DFT results

| Formula | Space group | Theory | ΔE_f [eV per atom] | measured |
|---|---|---|---|---|
| PdAgZn6 | P-6m2, hexagonal | r²SCAN | -0.19 | - |
| BaLa3Cr3TiO12 | Pmmm, orthorhombic | r2SCAN+U | -3.23 | - |
| Sr3ScSn6 | R-3c, rhombohedral | r²SCAN | -0.59 | - |
| (H3O)Cl·5H2O | Pbcm, orthorhombic | r2SCAN+rVV10 | -1.05 | - |
| Ag2V2O7 | Fdd2, orthorhombic | r²SCAN | -1.62 | - |
| CsKCa2Sb2 | P4mm, tetragonal | r2SCAN+rVV10 | -0.99 | - |
| Au8GaSb2 | C2/m, monoclinic | r²SCAN | 0.01 | - |
| Ca3Pd2Pt | P4/mmm, tetragonal | r²SCAN | -0.76 | - |
| Ti3CuN | Pm-3m | r²SCAN | -0.89 | - |
| Ni2Co2Te5 | P-1 | r²SCAN | -0.11 | - |
| K4GeSiSe6 | P1 | r2SCAN+rVV10 | -1.07 | - |
| MgH2 | Pnma | r²SCAN | -0.17 | MgH2 (P42/mnm): formation enthalpy -75.3 kJ/mol (298.15 K) |